We ran vdW-DF2 on HIrSSe (R3m) and found that its mean atomic volume is 20.2 Å^3/atom.